First-principles data

BaCaMg [I4mm], +2% biaxial strain in the (110) plane; PET-OMat-S (machine-learned potential); lowest optical phonon at the zone centre (negative if imaginary) 83.69 cm⁻¹
A15 Ta3Ge; r2SCAN; lowest optical phonon at the zone centre (negative if imaginary) 50.15 cm⁻¹
ZnSbSe2S [P-1]; MACE-MPA-0+D3(BJ) (machine-learned potential); lowest optical phonon at the zone centre (negative if imaginary) -43.69 cm⁻¹
Sn2SiS3Se3 [P3m1]; r²SCAN+D3(BJ); lowest optical phonon at the zone centre (negative if imaginary) 19.38 cm⁻¹
BaSrAu2P2 [P-3m1]; vdW-DF2; lowest optical phonon at the zone centre (negative if imaginary) 46.94 cm⁻¹
Ga4NAs3 [Amm2]; PBEsol; lowest optical phonon at the zone centre (negative if imaginary) 52.28 cm⁻¹
Ca2ZnAuN [P4/mmm]; PBEsol; lowest optical phonon at the zone centre (negative if imaginary) 42.47 cm⁻¹
ZrTi3N2 [Imma]; r2SCAN; lowest optical phonon at the zone centre (negative if imaginary) 68.77 cm⁻¹
LuAlO3 [R32]; r2SCAN; lowest optical phonon at the zone centre (negative if imaginary) 141.4 cm⁻¹; mean lattice thermal conductivity at 300 K 4.967 W/(m K); lattice thermal conductivity across the c axis at 300 K 5.198 W/(m K); lattice thermal conductivity along the c axis at 300 K 4.506 W/(m K); mean lattice thermal conductivity at 300 K with a single isotope of each element 4.968 W/(m K) [experiment: LuAlO3 (perovskite, Pnma): thermal conductivity = 11 W/(m K) (298 K, undoped, average of literature values), thermal conductivity = 11 W/(m K) (single crystal, 298 K, undoped, approximate average of literature data)]
BeLi2SiTe4 [I-4]; PBEsol; lowest optical phonon at the zone centre (negative if imaginary) 46.65 cm⁻¹; mean electronic relative permittivity 7.236; mean lattice thermal conductivity at 300 K 4.041 W/(m K); lattice thermal conductivity across the c axis at 300 K 3.746 W/(m K); lattice thermal conductivity along the c axis at 300 K 4.633 W/(m K); mean lattice thermal conductivity at 300 K with a single isotope of each element 4.143 W/(m K)
ZrGe2O6 [P-31m], +2.25% shear strain between [11-20] and [0001]; PBEsol; lowest optical phonon at the zone centre (negative if imaginary) 172.1 cm⁻¹; mean electronic relative permittivity 4.713; long-wavelength refractive index (mean over directions) 2.171
Ca2Pt2CoNiP4 [C222]; r2SCAN; lowest optical phonon at the zone centre (negative if imaginary) 77.01 cm⁻¹
Sb3As [R-3m]; r2SCAN; lowest optical phonon at the zone centre (negative if imaginary) 48.75 cm⁻¹
MoNbPd4 [Pmmm]; PBEsol; lowest optical phonon at the zone centre (negative if imaginary) 87.23 cm⁻¹
hcp Ru [P63/mmc], +1.5% uniaxial strain along [0001]; HSE06; lowest optical phonon at the zone centre (negative if imaginary) 199.7 cm⁻¹
Al2S2BrI [Pmm2]; rVV10; lowest optical phonon at the zone centre (negative if imaginary) 67.01 cm⁻¹